{"formula": "ordered Ge0.125Si0.875", "sg": "P-43m, No. 215", "xc": "a photodiode's simulation (drift-diffusion, with HSE06's gap and AMSET on r2SCAN's bands)", "bandwidth (BW) as a photodiode [GHz]": 101.41, "bandwidth-efficiency product [GHz]": 15.73, "saturation current density J_sat [A/cm²]": 13996.8, "QE at 580 nm [%]": 16}